DFT results

- Ti₂GaN (0001) on Pt₂Si₃ (0001): r2SCAN+rVV10 interfacial work of separation 4.43 J/m2, shortest distance across the interface 2.48 Å, Φ(Ti₂GaN) − Φ(Pt₂Si₃) 0.46 eV
- AlGa₃N₄ (010) [wurtzite (11-20)] on B₆O (011̄2): r2SCAN+rVV10 interfacial work of separation 3.63 J/m2, shortest distance across the interface 1.52 Å, potential step due to the interface dipole -0.74 eV
- MgO (100) on 6H SiC (101̄0): r2SCAN+rVV10 interfacial work of separation 1.33 J/m2, minimum film–substrate interatomic distance 1.67 Å, interface dipole barrier -1.33 eV
- cubic CdS (110) on BiInO₃ (010): r2SCAN+rVV10 interfacial work of separation 1.18 J/m2, shortest distance across the interface 2.21 Å, potential step due to the interface dipole 0.53 eV
- Fm-3m PbS(100) on P-4m2 AlGaAs2(100) [zincblende (110)]: r2SCAN+rVV10 interfacial work of separation 0.65 J/m2, shortest distance across the interface 2.29 Å, potential step due to the interface dipole -1.46 eV
- Fe₃Al (111) on AcH₂ (111): r2SCAN+rVV10 interfacial work of separation 2.64 J/m2, shortest distance across the interface 1.72 Å, Φ(Fe₃Al) − Φ(AcH₂) 1.50 eV
- I41/amd ScPO4(110) on P-3m1 BaMg2Bi2(0001): r2SCAN+rVV10 interfacial work of separation 0.46 J/m2, shortest distance across the interface 2.05 Å, potential step due to the interface dipole 0.01 eV
- Nb₅Ge₃ (110) on t-HfO₂ (100): r2SCAN+rVV10 (remark: this method failed a lab check: work of separation) interfacial work of separation 2.25 J/m2
- P4/nmm LaCuOSe(102) on Pnma LaYO3(100): r2SCAN+rVV10 interfacial work of separation 1.11 J/m2, shortest distance across the interface 2.26 Å, potential step due to the interface dipole 0.53 eV
- NiSi (111) on In (101): r2SCAN+rVV10 interfacial work of separation 2.27 J/m2, shortest distance across the interface 2.51 Å, Φ(NiSi) − Φ(In) 0.54 eV
- SrRuO₃ (100) on Gd₂O₃ (110): r2SCAN+rVV10 (remark: this method failed a lab check: work of separation) interfacial work of separation 1.75 J/m2
- YB₄ (100) on BiCuS₂ (100): r2SCAN+rVV10 (remark: this method failed a lab check: work of separation) interfacial work of separation 2.26 J/m2
- MgSiAs₂ (001) on AlNbO₄ (001): r2SCAN+rVV10 interfacial work of separation 0.56 J/m2, shortest distance across the interface 2.02 Å, potential step due to the interface dipole 0.29 eV
- Nb₃Te (111) on TaO₂ (100): r2SCAN+rVV10 interfacial work of separation 2.01 J/m2, shortest distance across the interface 2.04 Å, Φ(Nb₃Te) − Φ(TaO₂) -0.96 eV
- monoclinic MoTe₂ (001) on CaAg (010): r2SCAN+rVV10 interfacial work of separation 1.14 J/m2, shortest distance across the interface 3.00 Å, Φ(MoTe₂) − Φ(CaAg) 1.86 eV
- Er (101̄1) on AgGaSe₂ (101): r2SCAN+rVV10 (remark: this method failed a lab check: work of separation) interfacial work of separation 2.43 J/m2
- F-43m InAs(110) on R-3c LaAlO3(11-20): r2SCAN+rVV10 interfacial work of separation 0.79 J/m2, shortest distance across the interface 2.17 Å, potential step due to the interface dipole 0.54 eV
- Sr₂Si (100) on Ge (111): r2SCAN+rVV10 interfacial work of separation 1.37 J/m2, shortest distance across the interface 2.66 Å, potential step due to the interface dipole -2.72 eV
- Ag(001) on NiSi2(110) (fluorite structure): r2SCAN+rVV10 interfacial work of separation 2.02 J/m2, metal–substrate work of adhesion W_a (not exceeding 2σ_metal) 2.02 J/m2, angle of contact 56 deg, vertical distance across the interface 2.11 Å
- KO (111) on Si₂N₂O (110): r2SCAN+rVV10 interfacial work of separation 1.56 J/m2, shortest distance across the interface 1.68 Å, potential step due to the interface dipole -3.65 eV
- Fm-3m Cu(111) on R-3m Ba3Nb2O8(0001): r2SCAN+rVV10 (remark: this method failed a lab check: work of separation) interfacial work of separation 0.46 J/m2
- P63/mmc Cd(0001) on Fd-3m Ti2C(111): r2SCAN+rVV10 interfacial work of separation 3.28 J/m2, shortest distance across the interface 2.95 Å, Φ(Cd) − Φ(Ti₂C) -0.75 eV
- MoP (101̄1) on ScB₂ (101̄1): r2SCAN+rVV10 interfacial work of separation 3.92 J/m2, shortest distance across the interface 2.10 Å, Φ(MoP) − Φ(ScB₂) 0.62 eV
- Ba₃As₁₄ (010) on InGaAs₂ (112) [zincblende (110)]: r2SCAN+rVV10 interfacial work of separation 0.57 J/m2, shortest distance across the interface 2.57 Å, potential step due to the interface dipole -0.44 eV